Relaxed structures from a DFT study of these cases:
- a bilayer of MoSSe (S-Mo-Se from the bottom) on MoSSe (Se-Mo-S from the bottom) in AbA BcB stacking; at -2% biaxial strain, sites lettered from the bottom, anions in capitals
- a bilayer of MoSSe (S-Mo-Se from the bottom) on MoSSe (Se-Mo-S from the bottom) midway between AbA BcB and AbA CaC stacking; at -2% biaxial strain, sites lettered from the bottom, anions in capitals
- a bilayer of MoSSe (S-Mo-Se from the bottom) on MoSSe (Se-Mo-S from the bottom) in AbA AbA stacking; at -2% biaxial strain, sites lettered from the bottom, anions in capitals
- a bilayer of MoSSe (S-Mo-Se from the bottom) on MoSSe (Se-Mo-S from the bottom) sliding from AbA BcB to AbA CaC stacking; at -2% biaxial strain, sites lettered from the bottom, anions in capitals
- a bilayer of MoSSe (S-Mo-Se from the bottom) on MoSSe (Se-Mo-S from the bottom) with its upper layer shifted 1/6 of the cell's long diagonal from AbA AbA stacking; at -2% biaxial strain, sites lettered from the bottom, anions in capitals
- a bilayer of MoSSe (S-Mo-Se from the bottom) on MoSSe (Se-Mo-S from the bottom) with its upper layer shifted 5/12 of the cell's long diagonal from AbA AbA stacking; at -2% biaxial strain, sites lettered from the bottom, anions in capitals

They can include metastable forms, forms that only their symmetry keeps from distorting, and reference structures, such as a clean host or a free molecule. Many lattices were held, and may come from another functional.

A free-standing sheet (2 Mo, 2 S and 2 Se atoms), relaxed in r2SCAN+rVV10:
6
Lattice="2.746 -1.5854 0 2.746 1.5854 0 0 0 24" pbc="T T F"
Se 0 0 6.885
Mo 1.831 0 8.603
S 0 0 10.15
S 0 0 13.85
Mo 1.831 0 15.397
Se 0 0 17.115

A free-standing sheet (2 Mo, 2 S and 2 Se atoms), relaxed in r2SCAN+rVV10 with the layers' lateral shift held:
6
Lattice="2.746 -1.5854 0 2.746 1.5854 0 0 0 24" pbc="T T F"
Se 0.003 0 7.013
Mo 1.831 0 8.731
S 5.489 0 10.278
S 0.918 0 13.722
Mo 2.746 0 15.269
Se 0.913 0 16.987

A free-standing sheet (2 Mo, 2 S and 2 Se atoms), relaxed in r2SCAN+rVV10:
6
Lattice="2.746 -1.5854 0 2.746 1.5854 0 0 0 24" pbc="T T F"
Se 0 0 7.188
Mo 1.831 0 8.905
S 0 0 10.452
S 1.831 0 13.548
Mo 3.661 0 15.095
Se 1.831 0 16.813

A free-standing sheet (2 Mo, 2 S and 2 Se atoms), relaxed in r2SCAN+rVV10 with the layers' lateral shift held:
6
Lattice="2.746 -1.5854 0 2.746 1.5854 0 0 0 24" pbc="T T F"
Se 5.491 0 7.157
Mo 1.831 0 8.875
S 0.001 0 10.422
S 2.287 0 13.578
Mo 4.119 0 15.125
Se 2.289 0 16.843

A free-standing sheet (2 Mo, 2 S and 2 Se atoms), relaxed in r2SCAN+rVV10 with the layers' lateral shift held:
6
Lattice="2.746 -1.5854 0 2.746 1.5854 0 0 0 24" pbc="T T F"
Se 0 0 7.134
Mo 1.831 0 8.852
S 0 0 10.399
S 2.746 0 13.601
Mo 4.577 0 15.148
Se 2.746 0 16.866

A free-standing sheet (1 Mo, 1 S and 1 Se atoms), relaxed in r2SCAN+rVV10:
3
Lattice="2.746 -1.5854 0 2.746 1.5854 0 0 0 24" pbc="T T F"
S 0 0 10.368
Mo 1.831 0 11.915
Se 0 0 13.632

A free-standing sheet (1 Mo, 1 S and 1 Se atoms), relaxed in r2SCAN+rVV10:
3
Lattice="2.7268 -1.5854 0 2.7268 1.5854 0 0 0 18" pbc="T T F"
S 5.453 0 7.364
Mo 1.819 0 8.915
Se 5.453 0 10.636

A free-standing sheet (1 Mo, 1 S and 1 Se atoms), relaxed in r2SCAN+rVV10:
3
Lattice="2.7652 -1.5854 0 2.7652 1.5854 0 0 0 18" pbc="T T F"
S 0.001 0 7.372
Mo 1.842 0 8.915
Se 0.001 0 10.628

A free-standing sheet (2 Mo, 2 S and 2 Se atoms), relaxed in rev-vdW-DF2:
6
Lattice="2.7394 -1.5816 0 2.7394 1.5816 0 0 0 24" pbc="T T F"
Se 0 0 6.894
Mo 1.826 0 8.63
S 0 0 10.191
S 0 0 13.809
Mo 1.826 0 15.37
Se 0 0 17.106

A free-standing sheet (2 Mo, 2 S and 2 Se atoms), relaxed in rev-vdW-DF2 with the layers' lateral shift held:
6
Lattice="2.7394 -1.5816 0 2.7394 1.5816 0 0 0 24" pbc="T T F"
Se 0.003 0 7.014
Mo 1.826 0 8.751
S 5.476 0 10.311
S 0.916 0 13.689
Mo 2.739 0 15.249
Se 0.91 0 16.986

A free-standing sheet (2 Mo, 2 S and 2 Se atoms), relaxed in rev-vdW-DF2:
6
Lattice="2.7394 -1.5816 0 2.7394 1.5816 0 0 0 24" pbc="T T F"
Se 0 0 7.2
Mo 1.826 0 8.937
S 0 0 10.497
S 1.826 0 13.503
Mo 3.653 0 15.063
Se 1.826 0 16.8

A free-standing sheet (2 Mo, 2 S and 2 Se atoms), relaxed in rev-vdW-DF2 with the layers' lateral shift held:
6
Lattice="2.7394 -1.5816 0 2.7394 1.5816 0 0 0 24" pbc="T T F"
Se 5.477 0 7.166
Mo 1.826 0 8.903
S 0.002 0 10.463
S 2.282 0 13.537
Mo 4.109 0 15.097
Se 2.284 0 16.834

A free-standing sheet (2 Mo, 2 S and 2 Se atoms), relaxed in rev-vdW-DF2 with the layers' lateral shift held:
6
Lattice="2.7394 -1.5816 0 2.7394 1.5816 0 0 0 24" pbc="T T F"
Se -0.001 0 7.141
Mo 1.826 0 8.878
S 0 0 10.438
S 2.74 0 13.562
Mo 4.566 0 15.122
Se 2.739 0 16.859

A free-standing sheet (1 Mo, 1 S and 1 Se atoms), relaxed in rev-vdW-DF2:
3
Lattice="2.7394 -1.5816 0 2.7394 1.5816 0 0 0 24" pbc="T T F"
S 0 0 10.352
Mo 1.826 0 11.912
Se 0 0 13.648

A free-standing sheet (1 Mo, 1 S and 1 Se atoms), relaxed in rev-vdW-DF2:
3
Lattice="2.7202 -1.5816 0 2.7202 1.5816 0 0 0 18" pbc="T T F"
S 5.44 0 7.348
Mo 1.815 0 8.911
Se 5.44 0 10.652

A free-standing sheet (1 Mo, 1 S and 1 Se atoms), relaxed in rev-vdW-DF2:
3
Lattice="2.7586 -1.5816 0 2.7586 1.5816 0 0 0 18" pbc="T T F"
S 0.001 0 7.356
Mo 1.837 0 8.912
Se 0.001 0 10.644

A free-standing sheet (2 Mo, 2 S and 2 Se atoms), relaxed in optB86b-vdW:
6
Lattice="2.7373 -1.5804 0 2.7373 1.5804 0 0 0 24" pbc="T T F"
Se 0 0 6.889
Mo 1.825 0 8.627
S 0 0 10.188
S 0 0 13.812
Mo 1.825 0 15.373
Se 0 0 17.111

A free-standing sheet (2 Mo, 2 S and 2 Se atoms), relaxed in optB86b-vdW with the layers' lateral shift held:
6
Lattice="2.7373 -1.5804 0 2.7373 1.5804 0 0 0 24" pbc="T T F"
Se 0.003 0 7.006
Mo 1.825 0 8.743
S 5.472 0 10.305
S 0.915 0 13.695
Mo 2.737 0 15.257
Se 0.91 0 16.994

A free-standing sheet (2 Mo, 2 S and 2 Se atoms), relaxed in optB86b-vdW:
6
Lattice="2.7373 -1.5804 0 2.7373 1.5804 0 0 0 24" pbc="T T F"
Se 0 0 7.189
Mo 1.825 0 8.926
S 0 0 10.487
S 1.825 0 13.513
Mo 3.65 0 15.073
Se 1.825 0 16.811

A free-standing sheet (2 Mo, 2 S and 2 Se atoms), relaxed in optB86b-vdW with the layers' lateral shift held:
6
Lattice="2.7373 -1.5804 0 2.7373 1.5804 0 0 0 24" pbc="T T F"
Se 5.473 0 7.156
Mo 1.825 0 8.893
S 0.002 0 10.454
S 2.28 0 13.546
Mo 4.106 0 15.107
Se 2.282 0 16.844

A free-standing sheet (2 Mo, 2 S and 2 Se atoms), relaxed in optB86b-vdW with the layers' lateral shift held:
6
Lattice="2.7373 -1.5804 0 2.7373 1.5804 0 0 0 24" pbc="T T F"
Se -0.001 0 7.132
Mo 1.825 0 8.869
S 0 0 10.43
S 2.738 0 13.57
Mo 4.562 0 15.131
Se 2.737 0 16.868

A free-standing sheet (1 Mo, 1 S and 1 Se atoms), relaxed in optB86b-vdW:
3
Lattice="2.7373 -1.5804 0 2.7373 1.5804 0 0 0 24" pbc="T T F"
S 0 0 10.351
Mo 1.825 0 11.912
Se 0 0 13.649

A free-standing sheet (1 Mo, 1 S and 1 Se atoms), relaxed in optB86b-vdW:
3
Lattice="2.7182 -1.5804 0 2.7182 1.5804 0 0 0 18" pbc="T T F"
S 5.435 0 7.347
Mo 1.814 0 8.911
Se 5.436 0 10.653

A free-standing sheet (1 Mo, 1 S and 1 Se atoms), relaxed in optB86b-vdW:
3
Lattice="2.7565 -1.5804 0 2.7565 1.5804 0 0 0 18" pbc="T T F"
S 0.001 0 7.355
Mo 1.836 0 8.912
Se 0.001 0 10.645

A free-standing sheet (2 Mo, 2 S and 2 Se atoms), relaxed in LDA:
6
Lattice="2.7002 -1.559 0 2.7002 1.559 0 0 0 24" pbc="T T F"
Se 0 0 6.909
Mo 1.8 0 8.631
S 0 0 10.178
S 0 0 13.822
Mo 1.8 0 15.369
Se 0 0 17.091

A free-standing sheet (2 Mo, 2 S and 2 Se atoms), relaxed in LDA with the layers' lateral shift held:
6
Lattice="2.7002 -1.559 0 2.7002 1.559 0 0 0 24" pbc="T T F"
Se 0.002 0 7.056
Mo 1.8 0 8.777
S 5.398 0 10.324
S 0.902 0 13.676
Mo 2.7 0 15.223
Se 0.898 0 16.944

A free-standing sheet (2 Mo, 2 S and 2 Se atoms), relaxed in LDA:
6
Lattice="2.7002 -1.559 0 2.7002 1.559 0 0 0 24" pbc="T T F"
Se 0 0 7.291
Mo 1.8 0 9.012
S 0 0 10.56
S 1.8 0 13.44
Mo 3.6 0 14.987
Se 1.8 0 16.709

A free-standing sheet (2 Mo, 2 S and 2 Se atoms), relaxed in LDA with the layers' lateral shift held:
6
Lattice="2.7002 -1.559 0 2.7002 1.559 0 0 0 24" pbc="T T F"
Se 5.398 0 7.251
Mo 1.8 0 8.972
S 0.002 0 10.519
S 2.249 0 13.481
Mo 4.05 0 15.028
Se 2.251 0 16.75

A free-standing sheet (2 Mo, 2 S and 2 Se atoms), relaxed in LDA with the layers' lateral shift held:
6
Lattice="2.7002 -1.559 0 2.7002 1.559 0 0 0 24" pbc="T T F"
Se 5.4 0 7.218
Mo 1.8 0 8.94
S 0.001 0 10.487
S 2.701 0 13.513
Mo 4.5 0 15.06
Se 2.699 0 16.782

A free-standing sheet (1 Mo, 1 S and 1 Se atoms), relaxed in LDA:
3
Lattice="2.7002 -1.559 0 2.7002 1.559 0 0 0 24" pbc="T T F"
S 0 0 10.366
Mo 1.8 0 11.912
Se 0 0 13.634

A free-standing sheet (1 Mo, 1 S and 1 Se atoms), relaxed in LDA:
3
Lattice="2.6813 -1.559 0 2.6813 1.559 0 0 0 18" pbc="T T F"
S 5.362 0 7.362
Mo 1.789 0 8.912
Se 5.362 0 10.638

A free-standing sheet (1 Mo, 1 S and 1 Se atoms), relaxed in LDA:
3
Lattice="2.7191 -1.559 0 2.7191 1.559 0 0 0 18" pbc="T T F"
S 0.001 0 7.371
Mo 1.811 0 8.912
Se 0.001 0 10.629

A free-standing sheet (2 Mo, 2 S and 2 Se atoms), relaxed in r2SCAN+rVV10 with the layers' lateral shift held:
6
Lattice="2.746 -1.5854 0 2.746 1.5854 0 0 0 24" pbc="T T F"
Se 2.746 1.582 7.083
Mo 1.831 0 8.801
S 2.746 -1.582 10.348
S 2.746 0.393 13.652
Mo 4.577 0.397 15.199
Se 2.746 0.4 16.917
